Computed values

According to SevenNet-l3i5+D3(BJ) (machine-learned potential), Sr4Zr3O10 in #139 (uniaxial strain ∥ [100]: +1%) has an energy relative to the unstrained structure of 1.216 meV per atom and a uniaxial stress σ (positive in tension) of 2.562 GPa.